{"formula": "AlH₂Cl/W(110)", "xc": "r²SCAN+rVV10//rev-vdW-DF2", "remark": "the same calculation in rev-vdW-DF2 missed its lab check; some starts fell apart, so it may be short-lived", "binding energy to the surface (negative if bound) [eV]": -3.86, "formation energy (reference species: Al(s), HCl(g), H₂(g)) [eV]": -3.96}
{"formula": "AlCl3 adsorbed on bare bixbyite Y2O3(111)", "case": "coverage 0.52 per nm², intact", "xc": "ωB97M-V//r²SCAN+rVV10", "remark": "not checked against measurements; counts from the monomer, though the vapour can be largely dimers; at best metastable, as a reacted form is lower in r2SCAN+rVV10", "ΔE_ads (negative means binding) [eV]": -4.16}
{"formula": "IrCl3 adsorbed on Ir(111)", "xc": "optB88-vdW//rev-vdW-DF2", "remark": "the same calculation in rev-vdW-DF2 missed its lab check", "binding energy to the surface (negative if bound) [eV]": -4.57, "formation energy (reference species: Ir(s), HCl(g), H₂(g)) [eV]": -1.52}
{"formula": "GaMe3 adsorbed on hydroxylated monoclinic HfO2(-111), with 2.3 terminal OH, 2.3 bridging OH and 2.3 H2O per nm²", "case": "molecular adsorption, coverage 0.76 nm⁻²", "xc": "ωB97M-V//r²SCAN+rVV10", "remark": "not checked against measurements; a bond of the surface opens", "ΔE_ads (negative means binding) [eV]": -1.07}
{"formula": "hexafluorobutadiene adsorbed on Ge(100)-(2×1), with one H on each dimer atom", "case": "molecular adsorption, coverage 0.78 nm⁻²", "xc": "HSE06-D3//r²SCAN+rVV10", "remark": "not checked against measurements; at best metastable, as a reacted form is lower in r2SCAN+rVV10", "ΔE_ads (negative means binding) [eV]": -0.32}
{"formula": "SiF3N(CH3)2 adsorbed on Si-terminated IrSi(011) (axes b < a < c)", "xc": "optB88-vdW//rev-vdW-DF2", "remark": "the same calculation in rev-vdW-DF2 missed its lab check", "binding energy to the surface (negative if bound) [eV]": -1.02, "E_form relative to CH₄, NH₃, SiH₄, HF and H₂ gases [eV]": -3.80}
{"formula": "O₃ adsorption on fluorinated β-Ga₂O₃(010) (2.9 F_t and 8.7 F_br per nm²)", "case": "molecular adsorption, coverage 0.73 nm⁻²", "xc": "RPBE-D3//r²SCAN+rVV10", "remark": "not checked against measurements; the surface is metastable, as it has a lower form", "ΔE_ads (negative means binding) [eV]": -0.41}
{"formula": "AlFI2 adsorbed on Al-terminated Al3Ti(110)", "xc": "rev-vdW-DF2", "remark": "this method missed its lab check", "binding energy to the surface (negative if bound) [eV]": -2.40, "formation energy relative to Al(s), HF(g), HI(g) and H₂(g) [eV]": -5.44}
{"formula": "adsorbed BCl₃ on CH₃-terminated amorphous SiO₂, with 4.1 CH₃ per nm² bonded to surface Si", "case": "molecular adsorption, coverage 0.69 nm⁻²", "xc": "RPBE-D3//r²SCAN+rVV10", "remark": "not checked against measurements; one small patch, and a learned potential made the glass; at best metastable, as a reacted form is lower in r2SCAN+rVV10", "ΔE_ads (negative means binding) [eV]": -0.37}
{"formula": "InCl₃-adsorbed hydroxylated m-ZrO₂ (1̄11) surface, 4.5 bridging OH groups/nm²", "case": "molecular adsorption, coverage 0.75 nm⁻²", "xc": "ωB97M-V//r²SCAN+rVV10", "remark": "not checked against measurements; counts from the monomer, though the vapour can be largely dimers; a bond of the surface opens", "ΔE_ads (negative means binding) [eV]": -3.15}
{"formula": "TaCl₅ on AlN(0001) with 75% of top Al sites capped by NH₂ and 25% by NH₃", "case": "molecular adsorption, coverage 1.00 nm⁻²", "xc": "ωB97M-V//r²SCAN+rVV10", "remark": "not checked against measurements; the slab has an unscreened polarization field", "ΔE_ads (negative means binding) [eV]": -0.75}
{"formula": "AlCl₃ adsorbed on 4H-SiC(0001̄) with monolayer H termination of the top C atoms", "case": "molecular adsorption, coverage 1.02 nm⁻²", "xc": "rev-vdW-DF2//r²SCAN+rVV10", "remark": "not checked against measurements; counts from the monomer, though the vapour can be largely dimers", "ΔE_ads (negative means binding) [eV]": -0.45}